[r2SCAN meta-GGA] tetragonal ScTiFe2 [P4/mmm, no. 123]: per-atom electron population of the occupied Sc(3d) states = 2.0, DOS-weighted average of E − EF over occupied Sc 3d states = -1.56 eV, per-atom electron population of the occupied Ti(3d) states = 3.0, DOS-weighted average of E − EF over occupied Ti 3d states = -1.91 eV, per-atom electron population of the occupied Fe(3d) states = 6.8, DOS-weighted average of E − EF over occupied Fe 3d states = -2.30 eV
[r2SCAN+rVV10] RbLaZnS3 [Cmcm]: per-atom electron population of the occupied Rb(4p) states = 6.0, occupied Rb 4p band center relative to the valence band maximum = -9.72 eV, per-atom electron population of the occupied La(5d) states = 1.8, per-atom electron population of the occupied La(4f) states = 0.2, occupied La 4f band center relative to the valence band maximum = -0.72 eV, per-atom electron population of the occupied Zn(3d) states = 10